Computed values

Within r²SCAN+U, orthorhombic perovskite YCoO$_3$ is found to have an electron mass (along c) of 0.93 m_e, an electron mass (along a) of 0.95 m_e and an electron mass (along b) of 10 m_e.

SnSb$_{11}$ (P3m1, #156) was studied in r²SCAN+rVV10, where its electrons per atom (filled shells, Sb 5p) equals 3.2 and its band centre from the Fermi level (filled shells, Sb 5p) equals -3.18 eV.

Sr2Zn4Sn3Bi (P-4m2) was studied in r²SCAN, where its interband ε2 (3 eV) equals 20 and its interband ε2 (5 eV) equals 4.9.

Within r²SCAN, NiMnPdS$_4$ (Imma, #74) is found to have a bulk modulus of 98 GPa.